Simulation summary

Formula & System & Theory & Remark & Result \\
\hline
gas-phase silylation reaction MoO2Br2 + SiH4 → MoO2(SiH3)Br + HBr & - & r2SCAN-D4//ωB97X-D3(BJ) & not checked against measurements & activation enthalpy at 298 K (from separated reactants, singlet path) 154.3 kJ/mol \\
aqueous half-reaction [Co(NH3)(H2O)5]³⁺ + e⁻ ⇌ [Co(NH3)(H2O)5]²⁺ & - & ωB97M-V/SMD//B3LYP-D4 with 12 explicit outer waters & the method's mean absolute error on like measurements is 0.19 V & standard reduction potential vs SHE 1.64 V \\
amorphous In-Ga-Zn oxide (In:Ga:Zn = 1:3:2) & O atom (neighbours Ga at 1.86 Å (which has 3 O), Ga at 1.90 Å (4 O), In at 2.10 Å (5 O); 2.29 Å from the defect) at an O vacancy (charge +1; the missing O was bonded to 1 In, 1 Ga and 1 Zn; nearest metals Ga at 1.7 Å, Zn at 2.0 Å, In at 2.5 Å, Ga at 3.1 Å and In at 3.4 Å) & LAK on r2SCAN geometries & not checked against measurements; a learned potential made the glass; this form is never the stable one in HSE06 & isotropic ¹⁷O hyperfine coupling -65.4 MHz; principal ¹⁷O hyperfine value (smallest in size) -56.4 MHz; principal ¹⁷O hyperfine value (middle in size) -56.9 MHz; principal ¹⁷O hyperfine value (largest in size) -82.9 MHz \\
gas-phase ion-pair formation e⁻ + FeCp(CO) → FeCp⁻ + CO⁺ + e⁻ & - & B2GP-PLYP-D3(BJ)//ωB97X-D3(BJ) & not checked against measurements; spin-contaminated & thermochemical threshold energy at 0 K 14.87 eV \\
single gas-phase pair of neutral Ni and Cd atoms & lowest-lying state found, measured from the free-atom dissociation limit & scalar-relativistic ωB97M-V & not checked against measurements & interaction energy (2.2 Å apart) 0.046 eV; interaction energy (2.4 Å apart) -0.364 eV \\
beta-Si3N4 & Se incorporated on the N sublattice (Se(N)), N site in a shell of 3 Si, mean radius 1.73 Å, charge states +1 and 0 with net moments of 0 μB and 1 μB respectively, the +1 state being metastable & DD-r2SCAN & one charge is never the lowest (negative U); such values missed their lab check & vertical photoionization energy (electron release from charge 0) 5.10 eV; vertical emission energy if radiative (hole capture at charge 0) 1.85 eV \\
hexagonal GaN & Ga-on-N antisite (Ga(N)), charge -1, spin 1/2, about Cs symmetry, nucleus: Ga with 4 Ga at 2.20 to 2.26 Å, part of the defect and with the most spin & r2SCAN on HSE06 geometries & the isotropic part lacks core polarization; in a test radical the isotropic part was over 25% off the all-electron value & isotropic ⁶⁹Ga hyperfine coupling a -63.1 MHz; axial ⁶⁹Ga hyperfine coupling b (A∥ = a + 2b) 138 MHz \\
indium gallium oxide (amorphous, 3 In per 1 Ga) & In atom (bonded to 5 O; to 6 O without the defect; 2.04 Å from the defect) at an O vacancy holding one H (charge -1; as H on metal; the missing O was bonded to 1 In and 2 Ga; nearest metals Ga at 1.7 Å, Ga at 1.9 Å, In at 2.0 Å, In at 3.2 Å and Ga at 3.2 Å) & HSE06 on r2SCAN geometries & such values missed their lab check, which had only other elements; a learned potential made the glass; it may ionize in a larger cell; metals trap two of the electrons, and in HSE06 such forms are almost never as stable as charge +1; the sign means little, as η is near 1 & quadrupole coupling C_Q of ¹¹⁵In 122 MHz \\